Task: estimate the MACE-MPA-0 (machine-learned potential) result for HfZrAg [P4/nmm, tetragonal] (remark: doubtful: it relaxed to a cell whose proportions differ from the given one's by over 8%).
Answer: average volume per atom 21 Å³ per atom

Task: estimate the DFT-r2SCAN result for CsHS$_2$O$_7$ [P$\bar{1}$, triclinic].
Answer: average volume per atom 16 Å³ per atom

Task: estimate the DFT-r2SCAN result for Sr$_2$YCu$_3$O$_6$(101) surface [P4/mmm, tetragonal] (3.6 Å film).
Answer: near-Fermi-level density of states (DOS, window half-width ≈ 0.2 eV) 1.243 states/eV per atom

Q: What does MACE-MPA-0 (machine-learned potential) give for Co3Pt2Cu7 [P2/m]?
A: The Hill shear modulus is 61.62 GPa, the VRH Young's modulus is 164.0 GPa, the highest Γ-point phonon frequency of the simulation cell is 226.4 cm-1, the excess enthalpy over a mechanical mixture of Cmmm Co$_5$Cu$_7$ and Cmmm Pt$_5$Cu$_7$ is -30.87 meV per atom, the Poisson's ratio from the Hill-averaged bulk and shear moduli is 0.331 and the longitudinal sound speed in the polycrystalline material is 4.652 km s⁻¹.